Formula & Symmetry & Case & Functional & Remark & Result \\
\hline
NiHf$_{2}$ & I4/mcm, no. 140 & (100) slab, without spin polarization & r²SCAN & - & work function 3.82 eV \\
PrZnGa & P63/mmc & (10-12) surface & r²SCAN & - & work function 3.21 eV \\
BeCdSn2As4 & I-42m & gap: own, wavelength: 365, period: 100, width: 30, height: 150 & r2SCAN+rVV10, with independent particles & - & film's refractive index n at 365 nm 4.04; film's extinction coefficient k at 365 nm 1.65 \\
BeZn$_{3}$Te$_{4}$ & P$\bar{4}$3m, no. 215 & - & r2SCAN0 & - & net moment 0.00 μB/atom \\
ordered BaSe$_{0.75}$S$_{0.25}$ & I4/mmm, no. 139 & temperature: 300, grain: 20, mass of: S, mass: 79.9 & Boltzmann equation in r2SCAN+rVV10, with S's mass set to 79.9 & - & mean lattice thermal conductivity in grains of 20 nm at 300 K by the Boltzmann equation in r2SCAN, with one element's mass changed 2.34 W/(m K) \\
Pd$_{2}$Sr$_{3}$ & R$\bar{3}$, no. 148 & - & G0W0 from r2SCAN & - & lifetime of electrons at 2 eV by G0W0 4.4 fs; inelastic mean free path of electrons at 2 eV by G0W0 0.7 nm; inelastic mean free path of electrons at 5 eV by G0W0 0.3 nm; lifetime of holes at 2 eV by G0W0 11.2 fs; inelastic mean free path of holes at 2 eV by G0W0 0.7 nm \\
InNi$_{7}$As$_{2}$ & I4/mmm, no. 139 & (105) slab, without spin polarization & r2SCAN+rVV10 & - & work function 4.72 eV \\
Al$_{2}$Sr$_{2}$O$_{5}$ & Pbca, no. 61 & - & Boltzmann equation in r2SCAN & - & share of the lattice thermal conductivity that is tunnelling between modes at 300 K by the Boltzmann equation in r2SCAN 18.93 %; mean width of the phonons, as a share of their frequency, at 300 K by the Boltzmann equation in r2SCAN 2.43 % \\
ZrK$_{2}$Se$_{3}$ & Cmc2$_{1}$, no. 36 & - & AMSET without the carriers' screening of phonons (r2SCAN's bands fitted to HSE06's, with spin-orbit coupling) & - & mobility of electrons at 600 K by AMSET 2 cm²/(V s); peak power factor with electrons at 600 K by AMSET 3.3 μW/(cm K²); Seebeck coefficient with 10¹⁹ electrons per cm³ at 600 K by AMSET -457 μV/K; peak figure of merit with electrons at 600 K for an assumed lattice 0.18; mobility of electrons at 600 K by AMSET along the second-best axis 1 cm²/(V s); rate at which polar phonons scatter electrons in the pure crystal at 600 K 712.1 per ps \\
NiNb$_{4}$Ge & I422, no. 97 & (001) slab, without spin polarization & r²SCAN & - & surface energy 2.60 J/m2 \\
GaLa$_{2}$N$_{3}$ & C2/c, no. 15 & - & r2SCAN+rVV10 & - & shear modulus 67 GPa; Young's modulus 173 GPa \\
Hg5Te4Se & R3m & - & HSE06+D3 & - & energy of formation -0.20 eV/atom \\
SrSm2O4 & Fd-3m & - & r²SCAN & - & electronic permittivity 3.60; lowest optical vibration at Γ 70 cm⁻¹; highest vibration at Γ, with the longitudinal shift 537 cm⁻¹ \\
Ir$_{2}$Co$_{5}$ & C2/m, no. 12 & (31$\bar{1}$) slab & r²SCAN & - & surface energy 2.16 J/m2 \\
TiHfN & Pmn2$_{1}$, no. 31 & (011) slab & r²SCAN & - & surface energy 2.42 J/m2 \\
In$_{2}$Ba$_{4}$Te$_{2}$S$_{5}$ & P4/mbm, no. 127 & - & HSE06, with r2SCAN's spin-orbit correction & - & theoretical band gap in the photodiode 2.78 eV \\
In$_{6}$Se$_{7}$ & P2$_{1}$/m, no. 11 & - & r²SCAN & - & electron mass in the lightest direction 0.27 mₑ; electron mass in the heaviest direction 0.62 mₑ; electrons' distance to the next band at their edge 0.33 eV; electrons' least distance to the next band, among the states near their edge 0.29 eV; distance from the electrons' edge to the other spin's 0.00 eV; hole mass in the lightest direction 0.29 mₑ \\
ordered Mg$_{0.75}$Hg$_{0.25}$O & Cm, no. 8 & - & HSE06, with r2SCAN's spin-orbit correction & - & theoretical band gap in the photodiode 2.12 eV \\
Ba11(CN2)2N6 & Pnn2 & - & r²SCAN & - & energy of formation -0.71 eV/atom \\
ordered Hf$_{0.25}$Ti$_{0.75}$N & Pm$\bar{3}$m, no. 221 & - & r²SCAN & - & energy of formation -1.90 eV/atom \\
Y4NiMnCr2O12 & P-1 & - & HSE06 & - & theoretical least direct gap 2.89 eV; theoretical band gap with spin-orbit coupling 2.63 eV \\
ZrCuKSe$_{3}$ & Cmcm, no. 63 & - & ensemble Monte Carlo (on r2SCAN's valleys corrected by HSE06) & with imaginary phonons left out, with couplings borrowed from higher states & electron mobility along the field by Monte Carlo 42 cm²/(V s); mean energy of electrons at 20 kV/cm 0.040 eV; mean velocity of electrons over their first 50 nm at 20 kV/cm 0.08 10⁷ cm/s; drift velocity of electrons at 20 kV/cm 0.0805 10⁷ cm/s \\
Sc5SbSe4 & Immm & - & r2SCAN+rVV10 & - & ratio of the second-greatest to the greatest of the three principal plasma energies 0.93; share of sunlight that a flat surface absorbs 50 %; transmittance of daylight through a film 200 nm thick 0.00 %; plasmonic quality −ε1/ε2 at 555 nm 0.00; reflectance at 555 nm 22 %; contrast of the reflectance between polarisations at 555 nm 2 points \\
Zr2PS & R3m & - & r²SCAN & - & net moment 0.00 μB/atom \\